Simulation summary

Al7Ru5Zr6 (P63/mcm, #193)
functional: r²SCAN
formation energy: -0.7 eV per atom

Mg7Zr2 (P-31m)
functional: r²SCAN
formation energy: 0.1 eV per atom

Sr3In2Al (Pnma)
functional: r²SCAN
formation energy: -0.4 eV per atom

MnCr5Si2 (P-4m2, #115)
functional: r²SCAN
formation energy: -0.1 eV per atom

AlAuPd2 (P4/mmm, #123)
functional: r²SCAN
formation energy: -0.6 eV per atom

Y2IrPd3Ge4 (P-4m2)
functional: r²SCAN
formation energy: -0.8 eV per atom

ErDy2Rb3O6 (C2/m, #12)
functional: r²SCAN
formation energy: -3.0 eV per atom

Zn2PtLa5 (Pbam, #55)
functional: r²SCAN
formation energy: -0.5 eV per atom

PtOsSc2 (Fm-3m, #225)
functional: r²SCAN
formation energy: -0.9 eV per atom

AlPd2Ba (P63/mmc, #194)
functional: r²SCAN
formation energy: -0.7 eV per atom

C2H3O3PPb (R-3, #148)
functional: r²SCAN+rVV10
formation energy: -1.0 eV per atom

MgLa3Ba3Se8 (R-3m, #166)
functional: r²SCAN+rVV10
formation energy: -2.2 eV per atom

C8H8Br2CoN2S2 (C2/c, #15)
functional: r²SCAN+rVV10
formation energy: -0.2 eV per atom

Ga5Pt2Sr (Immm, #71)
functional: r²SCAN
formation energy: -0.7 eV per atom

NiCu2Ge (I4/mmm, #139)
functional: r²SCAN
formation energy: 0.0 eV per atom

C13H12Cl2N4OS (P-1, #2)
functional: r²SCAN+rVV10
formation energy: 0.0 eV per atom

Nb4TaSc (P-1, #2)
functional: r²SCAN
formation energy: 0.1 eV per atom

C16H9N3O2 (Cc, #9)
functional: r²SCAN+rVV10
formation energy: 0.0 eV per atom

Au6Cu5Pd (Cmmm, #65)
functional: r²SCAN
formation energy: -0.1 eV per atom

AmFrTe4 (P4/nbm, #125)
functional: r²SCAN+rVV10
formation energy: -1.0 eV per atom

In2Mg4Ba (P42/mnm, #136)
functional: r²SCAN
formation energy: -0.3 eV per atom

C11H8BrHgI2N3O (C2/m, #12)
functional: r²SCAN+rVV10
formation energy: -0.1 eV per atom

K2Cu2Br5 (Ima2)
functional: r²SCAN+rVV10
formation energy: -1.1 eV per atom

CaV3Sb4 (Fmmm)
functional: r²SCAN
formation energy: -0.4 eV per atom

Cu2LaP2 (I4/mmm, #139)
functional: r²SCAN
formation energy: -0.8 eV per atom

ZnRuFeNb (I-4m2, #119)
functional: r²SCAN
formation energy: -0.1 eV per atom

K2SrGeO4 (I-4)
functional: r²SCAN
formation energy: -2.2 eV per atom

NpIn2KCl6 (R3, #146)
functional: r²SCAN+rVV10
formation energy: -1.8 eV per atom

HfTe4Br6 (P-1, #2)
functional: r²SCAN+rVV10
formation energy: -0.8 eV per atom

Au6Pd2Zr (C2/m, #12)
functional: r²SCAN
formation energy: -0.3 eV per atom

TaLiO3 (P4mm, #99)
functional: r²SCAN
formation energy: -2.9 eV per atom
experiment: TaLiO3 (hexagonal, R3c): formation enthalpy -1419.2 kJ/mol, or -2.9418 eV/atom (298 K)

Sc5ZrAl3 (P63/mcm)
functional: r²SCAN
formation energy: -0.4 eV per atom